1. GeSb2Se2Te2, ultrathin sheet, -1% uniaxial strain in its plane, at right angles to a shortest lattice vector: HSE06@PBE calculated VBM–CBM gap 0.88 eV